First-principles data

## rhombohedral germanium monosulfide (GeS) [R3m, no. 160], (0001) plane strained biaxially by -4.5%
DFT-PBEsol results
energy relative to the unstrained cell: 30.15 meV/atom
mean in-plane stress, positive in tension: -4.646 GPa

## trigonal Al4Te2SeS [P3m1, no. 156], (0001) plane strained biaxially by +1.5%
r2SCAN+D4 results
energy relative to the unstrained cell: 3.970 meV/atom
mean in-plane stress, positive in tension: 1.529 GPa

## orthorhombic MoW2N3 [Amm2, no. 38], (001) plane strained biaxially by -1%
DFT (r2SCAN) results
remark: doubtful
energy relative to the unstrained cell: 5.447 meV/atom

## cubic LaCeMg2 [Fm-3m, no. 225], (001) biaxial strain, ε_∥ = +1%, ε_⊥ = 0
PET-OMat-S (machine-learned potential) results
energy relative to the unstrained cell: 1.056 meV/atom
mean in-plane stress, positive in tension: 0.552 GPa

## La2YLuO6 [P3m1], +1% uniaxial strain along [0001]
DFT-PBE results
energy relative to the unstrained cell: 0.394 meV/atom
uniaxial stress, positive in tension: 1.039 GPa

## CuPt-ordered Ga2PAs [R3m], +2% uniaxial strain along [11-20]
GFN1-xTB (tight binding) results
energy relative to the unstrained cell: 2.493 meV/atom
uniaxial stress, positive in tension: 1.702 GPa

## TaNbAl6 [P4/mmm], +1% biaxial strain in the (001) plane
MACE-MPA-0 (machine-learned potential) results
energy relative to the unstrained cell: 3.576 meV/atom
mean in-plane stress, positive in tension: 3.646 GPa

## hexagonal WHfN2 [P-6m2, no. 187], [1-100] axis strained uniaxially by -3%
PET-OMat-S (machine-learned potential) results
energy relative to the unstrained cell: 6.840 meV/atom
uniaxial stress, positive in tension: -6.320 GPa